Simulation summary

BaTi₄O₉ (barium titanium oxide) in Pmmn, Cuᵢ defect by r2SCAN, against HSE06's band edges → ionization energy of the deepest defect level, measured from the nearer band edge 1.74 eV
Hg₄BeSe₅ (mercury beryllium selenide) in I-4, (100) surface plane by r2SCAN+rVV10 → electron affinity (semilocal DFT) 5.22 eV, VBM depth below vacuum (semi-local functional) 5.34 eV
BaCu3O4 in Cmmm by r²SCAN (remark: the crystal is unstable) → energy required to liberate one O₂ molecule 2.97 eV per molecule
Pb₁₈MnTiO₂₂ (lead manganese titanium oxide) in I4 by HSE06+D3 → calculated E_g 2.36 eV
Sc₃CuN (scandium copper nitride) in Imma, neutral V_N defect, at the N-rich extreme by r²SCAN → defect formation enthalpy ΔH_f 4.43 eV
MgZn₇Ta₈O₂₈ (magnesium zinc tantalum oxide) in C2 by r2SCANh → calculated E_g 4.88 eV
TaNiAs (tantalum nickel arsenide) in Pnma, (112) surface plane by the study of adsorption in HSE06 (starting from r2SCAN's structures) → ΔE_H* (HSE06) -1.091 eV
InGaN2 in Pmc21, (100) surface by r²SCAN → γ_surf 1.63 J/m2
CdThMo₃O₁₂ (cadmium thorium molybdenum oxide) in P6₃/m by HSE06 → calculated E_g 5.28 eV
Ag4Hg3Sn2Se9 in P1, (01-1) surface by r²SCAN → γ_surf 0.25 J/m2
Cu24Sb8Te32Cl in Cm, no spin by r2SCAN+rVV10 → crystallographic density D_x 6.18 g/cm³, cohesive energy per atom 3.17 eV per atom, N(E_F) 0.282 per eV per atom
MgSnF4 in C2 by HSE06 → calculated E_g 4.45 eV
SrLaCuSe3 in Pnma by HSE06 → calculated E_g 2.09 eV
Y₂Mo₄O₁₅ (yttrium molybdenum oxide) in P2₁/c by r²SCAN → depth of the electron polaron state below the conduction band minimum 1.60 eV, self-trapping energy of the electron polaron 0.68 eV
Y₈Sc₇GaO₂₄ (yttrium scandium gallium oxide) in P-1 by r2SCAN0 → magnetic moment 0.00 μB per atom
Sr₂Bi₂S₅ (strontium bismuth sulfide) in Pnma by r2SCAN+rVV10 → compression modulus 47 GPa
Er₂Ir₂Al intermetallic in Immm by r²SCAN (remark: 4f moments left out) → magnetic moment 0.00 μB per atom
chalcopyrite SnZnAs₂ in I-42d, face: (0 0 1), rich: As by r2SCAN+rVV10 → minimum surface energy among (001) terminations at the As-rich end of the chemical potential range 0.66 J/m2
Zr₃GeO₈ in I-42m by G₀W₀@r2SCAN → calculated E_g (G0W0) 6.16 eV
InO₂H in Pmn2₁ by the study of doping limits (r2SCAN, against HSE06's band edges) → n-type doping limit below the conduction band minimum -0.36 eV
HfMoAl intermetallic in Imma, (110) surface plane by r²SCAN → WF 3.88 eV
ZrPdAl₂ intermetallic in Cmcm by r²SCAN → calculated E_g 0.00 eV
RhCo₈Ge₈Te₇ in P1, (001) surface plane by r²SCAN → γ_surf 0.54 J/m2
Ni₂ZrGe (nickel zirconium germanide) in P6₃/mmc by r²SCAN → rms Fermi velocity 3.35 10⁵ m/s, a-axis plasma energy ħω_p 4.14 eV, plasma frequency for light polarized along b 4.14 eV, intraband plasma frequency for c-axis polarisation 2.08 eV
tetragonal MoBaO₄ by DD-r2SCANH with spin-orbit coupling → calculated E_g 7.05 eV [lab value: optical gap 4.47 eV (scheelite, powder, ball-milled 30 min at 850 rpm, crystallite size 27 nm, UV-Vis absorption)]
Sr2PdSn6 in P-3m1 by r²SCAN → formation energy from the elements -0.48 eV per atom
CsRu₂S₂ (cesium ruthenium sulfide) in I4/mmm by r²SCAN → average volume per atom 21.6 Å³/atom
spinel In₂CdO₄ in Fd-3m by DD-r2SCANH with spin-orbit coupling → calculated E_g 3.39 eV
Y₂ThIr intermetallic in Pnma, (031) surface plane by r²SCAN → γ_surf 1.07 J/m2
CaSbS₂Br in C2/m, (101) surface plane by r2SCAN+rVV10 → γ_surf 0.31 J/m2
half-Heusler BiCoZr by r2SCANh → average volume per atom 19.5 Å³/atom
SrTa₂O₆ (strontium tantalum oxide) in Pbam by HSE06 → calculated E_g 4.69 eV [lab value: SrTa2O6 (orthorhombic, Pnma): band gap 4.4 eV]